DFT results

tetragonal Sr3Hf3HO8 (I4, tetragonal), dopants on mutually distant sites by LDA (remark: doubtful) => total spin magnetic moment of the cell 0.306 μB, highest spin moment of any atom 0.063 μB
Ba3SrNb2O9 (P-3m1), Lu substituting for Ba (12-fold site), 1 in 9 by HSE06 (remark: doubtful) => total spin magnetic moment of the cell 0.500 μB, highest spin moment of any atom 0.062 μB
chalcopyrite CdSiAs2 (I-42d), Mn substituting for Cd, 1 in 8 by r²SCAN => total spin magnetic moment of the cell 5 μB, highest spin moment of any atom 4.374 μB
Ba2LaRuO6 (P-1), Ir substituting for Ru, 1 in 4 by PBEsol (remark: not the ground state; doubtful: the moment doesn't fit the electron count, so bands are partly filled on this k-mesh) => total spin magnetic moment of the cell 6.779 μB, highest spin moment of any atom 1.617 μB
monoclinic Li4Ca3Si2N6 (C2/m, monoclinic), substitutional carbon on the nitrogen site (4-fold site), 1 in every 12 substituted by PBEsol => total spin magnetic moment of the cell 1 μB, highest spin moment of any atom 0.316 μB
SrCa2TeO6 (R-3), H substituting for O, 1 in 18 by r2SCAN+D3(BJ)-ATM => total spin magnetic moment of the cell 1 μB, highest spin moment of any atom 0.140 μB
trigonal In5AlN5As (P3m1, trigonal), substitutional germanium on the aluminum site, 1 in every 4 substituted by PBEsol+D3(BJ) (remark: doubtful: the moment doesn't fit the electron count, so bands are partly filled on this k-mesh) => total spin magnetic moment of the cell 0.556 μB, highest spin moment of any atom 0.126 μB
orthorhombic Cd8S5SeTe2 (Pmm2, orthorhombic), substitutional arsenic on the tellurium site, 1 in every 4 substituted by LDA (remark: doubtful) => total spin magnetic moment of the cell 0.336 μB, highest spin moment of any atom 0.175 μB
monoclinic GeCu2O4 (C2/c, monoclinic), substitutional boron on the germanium site, 1 in every 4 substituted by PBEsol (remark: doubtful: it relaxed to a cell whose proportions differ from the given one's by over 8%) => total spin magnetic moment of the cell 0.017 μB, highest spin moment of any atom 0.452 μB
clinopyroxene magnesium metagermanate, substitutional gold on the magnesium site (site 1 of 2), 1 in every 8 substituted by TASK => total spin magnetic moment of the cell 1 μB, highest spin moment of any atom 0.574 μB
O1-nickel dioxide (P-3m1, trigonal), substitutional phosphorus on the oxygen site, 1 in every 18 substituted by PBEsol+SOC (remark: doubtful) => total spin magnetic moment of the cell 0.235 μB, highest spin moment of any atom 0.043 μB
Ga3AlNP3 (P3m1), neutral Ga interstitial, 32-atom cell by PBEsol (remark: doubtful) => total spin magnetic moment of the cell 0.108 μB, highest spin moment of any atom 0.023 μB
monoclinic Mg6SSe5 (C2/m, monoclinic), substitutional antimony on the sulfur site, 1 in every 4 substituted by PBEsol (remark: doubtful) => total spin magnetic moment of the cell 0.333 μB, highest spin moment of any atom 0.092 μB
rhombohedral Mg2Cd2Se3Te (R3m, rhombohedral), substitutional arsenic on the tellurium site, 1 in every 4 substituted by r2SCAN+D4 (remark: doubtful: the moment doesn't fit the electron count, so bands are partly filled on this k-mesh) => total spin magnetic moment of the cell 0.556 μB, highest spin moment of any atom 0.172 μB
monoclinic InGaSe3 (C2/m, monoclinic), substitutional mercury on the gallium site, 1 in every 6 substituted by r2SCAN+D3(BJ) (remark: doubtful: the moment doesn't fit the electron count, so bands are partly filled on this k-mesh) => total spin magnetic moment of the cell 0.561 μB, highest spin moment of any atom 0.114 μB
rhombohedral Y3Mn3S8 (R-3m, rhombohedral), substitutional iron on the manganese site (4-fold site), 1 in every 6 substituted by HSE06 (remark: not the ground state) => total spin magnetic moment of the cell 29 μB, highest spin moment of any atom 4.480 μB